Relaxed structures from a DFT study of atomic I adsorbed on Si-terminated Mo3Si(110) precovered with 17.0 O per nm²

They can include metastable forms and reference structures, such as a clean host or a free molecule. Learned potentials proposed many of the starting structures, and made any amorphous part.

A slab (IMo48O23Si24), relaxed in rev-vdW-DF2 with the first 32 atoms held:
96
Lattice="11.9807 0 0 -3.9936 11.2955 0 0 0 22.5" pbc="T T F"
Si 5.99 0 6
Si 9.984 1.412 6
Si 1.997 2.824 6
Si 5.99 4.236 6
Si -1.997 5.648 6
Si 1.997 7.06 6
Si 5.99 8.472 6
Si -1.997 9.884 6
Mo 0.499 0.706 6.865
Mo 3.494 0.706 6.865
Mo -0.499 3.53 6.865
Mo 8.486 3.53 6.865
Mo 4.493 6.354 6.865
Mo 7.488 6.354 6.865
Mo 0.499 9.178 6.865
Mo 3.494 9.178 6.865
Mo 7.987 0.706 7.729
Mo 5.99 2.118 7.729
Mo 3.994 3.53 7.729
Mo 1.997 4.942 7.729
Mo 0 6.354 7.729
Mo -1.997 7.766 7.729
Mo 7.987 9.178 7.729
Mo 5.99 10.589 7.729
Mo 1.498 2.118 8.594
Mo 10.483 2.118 8.594
Mo 6.489 4.942 8.594
Mo 9.485 4.942 8.594
Mo 2.496 7.766 8.594
Mo 5.491 7.766 8.594
Mo -1.498 10.589 8.594
Mo 1.498 10.589 8.594
Si 4.018 1.394 9.439
Si 0.024 8.491 9.422
Si 4.008 9.979 9.413
Si 7.948 11.255 9.393
Si 8.018 2.863 9.456
Si 0.007 4.29 9.462
Si 4.016 5.604 9.461
Si 7.947 7.033 9.477
Mo 6.549 0.808 10.312
Mo 2.494 3.564 10.31
Mo -2.492 9.104 10.265
Mo 5.444 3.498 10.398
Mo 1.48 6.308 10.35
Mo -1.467 6.365 10.386
Mo 6.513 9.213 10.405
Mo 9.487 0.612 10.563
Mo 0.016 2.147 10.936
Mo 4.022 7.761 10.953
Mo 1.978 0.686 11.052
Mo 10.034 3.547 11.074
Mo 2.048 9.193 11.186
Mo 0.006 10.654 11.236
Mo 8.007 4.992 11.396
Mo 5.906 6.278 11.387
Mo 8.348 7.734 11.996
Mo -0.328 7.873 12.011
Mo 7.965 10.444 12.022
Mo 4.283 2.009 12.126
Mo 7.758 2.273 12.069
Mo 3.257 4.989 12.087
Mo 0.627 4.909 12.206
O 5.174 9.2 12.153
O 10.56 0.597 12.549
Si 6.269 0.297 12.735
O -0.839 9.692 12.89
O 3.106 10.174 12.947
O 9.649 2.916 13.016
O 4.712 0.219 13.142
O 2.474 1.25 13.067
Si 1.26 2.356 13.133
Si 5.679 3.901 13.082
O 6.582 7.339 13.142
O 1.401 8.451 13.053
O 7.314 3.971 13.195
O 5.049 5.404 13.177
Si -1.579 6.018 13.226
O 8.771 5.976 13.159
Si 2.754 7.473 13.163
O 1.972 3.785 13.436
Mo 4.854 11.044 13.375
O 2.093 6.033 13.511
Si 5.427 8.376 13.623
O 8.656 9.199 13.555
O 7.348 1.118 13.744
Si 10.531 1.806 13.838
O 4.858 2.795 13.929
O -0.633 4.91 13.882
O -1.223 7.517 14.025
Si -1.769 9.12 14.098
O 3.99 7.833 14.214
O 0.094 2.026 14.286
O 5.849 9.705 14.464
O 9.628 0.918 14.82
I -1.476 10.117 16.245

A slab (IMo48O23Si24), relaxed in rev-vdW-DF2 with the first 32 atoms held:
96
Lattice="11.9807 0 0 -3.9936 11.2955 0 0 0 22.5" pbc="T T F"
Si 5.99 0 6
Si 9.984 1.412 6
Si 1.997 2.824 6
Si 5.99 4.236 6
Si -1.997 5.648 6
Si 1.997 7.06 6
Si 5.99 8.472 6
Si -1.997 9.884 6
Mo 0.499 0.706 6.865
Mo 3.494 0.706 6.865
Mo -0.499 3.53 6.865
Mo 8.486 3.53 6.865
Mo 4.493 6.354 6.865
Mo 7.488 6.354 6.865
Mo 0.499 9.178 6.865
Mo 3.494 9.178 6.865
Mo 7.987 0.706 7.729
Mo 5.99 2.118 7.729
Mo 3.994 3.53 7.729
Mo 1.997 4.942 7.729
Mo 0 6.354 7.729
Mo -1.997 7.766 7.729
Mo 7.987 9.178 7.729
Mo 5.99 10.589 7.729
Mo 1.498 2.118 8.594
Mo 10.483 2.118 8.594
Mo 6.489 4.942 8.594
Mo 9.485 4.942 8.594
Mo 2.496 7.766 8.594
Mo 5.491 7.766 8.594
Mo -1.498 10.589 8.594
Mo 1.498 10.589 8.594
Si 4.018 1.418 9.431
Si -0.003 4.221 9.387
Si 4.008 5.619 9.45
Si 0.013 8.496 9.433
Si 3.988 9.953 9.438
Si 7.982 11.246 9.353
Si 8.041 2.875 9.472
Si 7.999 7.015 9.485
Mo 2.492 3.639 10.344
Mo -2.509 9.156 10.306
Mo 6.495 9.213 10.268
Mo 9.421 0.578 10.447
Mo 6.555 0.825 10.36
Mo 5.419 3.526 10.41
Mo 1.44 6.284 10.375
Mo -1.396 6.402 10.438
Mo 3.995 7.764 10.935
Mo -0.153 1.852 11.025
Mo 2.011 9.196 11.036
Mo 2.002 0.731 11.053
Mo 10.109 3.631 11.162
Mo 0.011 10.744 11.212
Mo 8.071 5.015 11.353
Mo 5.945 6.351 11.354
Mo 8.343 7.776 11.982
Mo 7.604 10.49 11.966
Mo 4.281 2.06 12.132
Mo 7.84 2.264 12.077
Mo 3.35 5.118 12.118
Mo -0.299 7.991 12.072
O 0.36 3.342 12.342
Mo 0.833 5.358 12.58
Si 6.407 0.224 12.819
O 11.208 1.036 12.93
O -0.91 9.849 12.853
O 2.272 1.524 13.039
O 1.487 8.76 13.031
O 4.799 0.274 13.123
O 9.812 3.172 13.142
Si 5.72 3.951 13.056
O 7.357 4.007 13.117
O 6.613 7.403 13.058
Si 5.315 8.441 13.061
O 5.125 5.465 13.19
O 8.821 6.038 13.168
Si 2.884 7.841 13.215
Mo 9.004 0.27 13.417
Si -1.553 6.206 13.367
O 6.061 9.899 13.418
O 3.506 10.369 13.371
O 8.586 9.267 13.509
Si 1.403 2.778 13.607
O 2.235 6.398 13.609
O 2.285 4.109 13.746
O 7.28 1.377 13.795
O 4.884 2.848 13.9
Si 10.778 2.193 14.071
O -0.566 5.208 14.138
O -1.257 7.736 14.103
Si -1.866 9.312 14.062
O 4.177 8.091 14.239
O 0.251 2.528 14.764
O 9.725 1.273 14.917
I -1.629 10.461 16.15

A slab (IMo48O23Si24), relaxed in rev-vdW-DF2 with the first 32 atoms held:
96
Lattice="11.9807 0 0 -3.9936 11.2955 0 0 0 22.5" pbc="T T F"
Si 5.99 0 6
Si 9.984 1.412 6
Si 1.997 2.824 6
Si 5.99 4.236 6
Si -1.997 5.648 6
Si 1.997 7.06 6
Si 5.99 8.472 6
Si -1.997 9.884 6
Mo 0.499 0.706 6.865
Mo 3.494 0.706 6.865
Mo -0.499 3.53 6.865
Mo 8.486 3.53 6.865
Mo 4.493 6.354 6.865
Mo 7.488 6.354 6.865
Mo 0.499 9.178 6.865
Mo 3.494 9.178 6.865
Mo 7.987 0.706 7.729
Mo 5.99 2.118 7.729
Mo 3.994 3.53 7.729
Mo 1.997 4.942 7.729
Mo 0 6.354 7.729
Mo -1.997 7.766 7.729
Mo 7.987 9.178 7.729
Mo 5.99 10.589 7.729
Mo 1.498 2.118 8.594
Mo 10.483 2.118 8.594
Mo 6.489 4.942 8.594
Mo 9.485 4.942 8.594
Mo 2.496 7.766 8.594
Mo 5.491 7.766 8.594
Mo -1.498 10.589 8.594
Mo 1.498 10.589 8.594
Si 8.004 2.847 9.444
Si 0.023 4.292 9.43
Si 4.011 5.588 9.404
Si -0.014 8.511 9.443
Si 4.005 9.948 9.405
Si 7.981 11.224 9.404
Si 4.003 1.367 9.46
Si 7.952 7.046 9.476
Mo 6.57 0.756 10.347
Mo 2.504 3.546 10.31
Mo 1.481 6.324 10.318
Mo -2.561 9.127 10.32
Mo 9.486 0.617 10.436
Mo 5.464 3.483 10.367
Mo -1.465 6.369 10.387
Mo 6.519 9.25 10.462
Mo -0.016 2.158 10.91
Mo 3.996 7.715 10.942
Mo 10.024 3.567 11.042
Mo 2.04 9.184 11.228
Mo 1.968 0.727 11.287
Mo 8.005 4.95 11.334
Mo 5.923 6.253 11.315
Mo -0.022 10.63 11.304
Mo 3.323 5.084 11.966
Mo -0.297 7.843 12.019
Mo 4.312 2.04 12.117
Mo 7.748 2.228 12.086
Mo 0.632 4.864 12.129
Mo 8.337 7.677 12.061
O 5.111 9.104 12.118
O 10.808 0.763 12.209
Mo 7.548 10.118 12.798
O -2.922 11.133 12.835
Si 6.252 0.298 12.875
Mo 4.861 11.095 12.902
O 9.621 2.919 12.984
Si 5.704 3.913 13.045
O -0.843 9.609 12.952
O 3.067 10.134 12.951
O 2.55 1.731 13.127
Si 1.225 2.712 13.137
O 5.037 5.394 13.121
O 8.823 5.906 13.125
O 6.54 7.203 13.079
O 1.438 8.305 13.099
O 4.665 0.222 13.184
O 7.327 3.968 13.162
Si -1.529 5.96 13.207
Si 2.767 7.32 13.221
Si 10.614 1.795 13.635
O 2.211 5.802 13.573
Si 5.428 8.275 13.608
O 7.353 1.13 13.82
O -0.599 4.821 13.828
O 8.692 8.714 13.827
O 4.872 2.835 13.91
O -1.069 7.392 14.049
O 0.096 2.14 14.246
Si -1.702 8.956 14.183
O 4.001 7.805 14.251
O 6.194 9.515 14.293
O 9.75 0.71 14.442
I -1.357 9.999 16.302

A slab (Mo48O23Si24), relaxed in rev-vdW-DF2 with the first 32 atoms held:
95
Lattice="11.9807 0 0 -3.9936 11.2955 0 0 0 22.5" pbc="T T F"
Si 5.99 0 6
Si 9.984 1.412 6
Si 1.997 2.824 6
Si 5.99 4.236 6
Si -1.997 5.648 6
Si 1.997 7.06 6
Si 5.99 8.472 6
Si -1.997 9.884 6
Mo 0.499 0.706 6.865
Mo 3.494 0.706 6.865
Mo -0.499 3.53 6.865
Mo 8.486 3.53 6.865
Mo 4.493 6.354 6.865
Mo 7.488 6.354 6.865
Mo 0.499 9.178 6.865
Mo 3.494 9.178 6.865
Mo 7.987 0.706 7.729
Mo 5.99 2.118 7.729
Mo 3.994 3.53 7.729
Mo 1.997 4.942 7.729
Mo 0 6.354 7.729
Mo -1.997 7.766 7.729
Mo 7.987 9.178 7.729
Mo 5.99 10.589 7.729
Mo 1.498 2.118 8.594
Mo 10.483 2.118 8.594
Mo 6.489 4.942 8.594
Mo 9.485 4.942 8.594
Mo 2.496 7.766 8.594
Mo 5.491 7.766 8.594
Mo -1.498 10.589 8.594
Mo 1.498 10.589 8.594
Si 4.016 1.39 9.438
Si 0.022 8.488 9.42
Si 4.005 9.973 9.413
Si 7.945 11.248 9.399
Si 8.018 2.862 9.451
Si 0.006 4.293 9.464
Si 4.016 5.603 9.46
Si 7.939 7.032 9.487
Mo 6.548 0.807 10.31
Mo 2.498 3.562 10.309
Mo -2.506 9.102 10.26
Mo 5.444 3.494 10.397
Mo 1.476 6.309 10.351
Mo -1.472 6.368 10.388
Mo 6.503 9.214 10.415
Mo 9.474 0.61 10.547
Mo 0.013 2.141 10.928
Mo 1.976 0.681 11.046
Mo 4.028 7.756 10.954
Mo 10.034 3.545 11.072
Mo 2.042 9.183 11.187
Mo -0.001 10.631 11.247
Mo 8.007 4.973 11.394
Mo 5.903 6.274 11.393
Mo 8.363 7.725 12
Mo -0.352 7.884 12.023
Mo 4.281 2.005 12.122
Mo 7.751 2.265 12.068
Mo 3.254 4.987 12.085
Mo 8.015 10.444 12.075
Mo 0.615 4.884 12.191
O 5.171 9.194 12.152
O 10.555 0.558 12.527
Si 6.256 0.288 12.733
O -0.849 9.667 12.829
O 3.096 10.166 12.938
O 9.649 2.891 13.004
O 4.699 0.213 13.141
O 2.474 1.241 13.061
Si 1.261 2.347 13.128
Si 5.68 3.898 13.082
O 8.779 5.961 13.139
O 6.589 7.332 13.147
O 1.399 8.448 13.055
O 7.315 3.961 13.199
O 5.047 5.4 13.179
Si 2.747 7.468 13.167
Si -1.57 6.014 13.253
O 1.97 3.776 13.432
Mo 4.843 11.031 13.366
O 2.085 6.026 13.501
O 8.72 9.206 13.467
Si 5.43 8.366 13.624
O 7.341 1.107 13.739
Si 10.532 1.781 13.823
O 4.854 2.79 13.921
O -0.636 4.869 13.864
O -1.193 7.506 13.949
O 3.991 7.824 14.208
O 0.094 1.996 14.271
Si -1.687 9.254 14.317
O 5.848 9.7 14.456
O 9.625 0.902 14.805
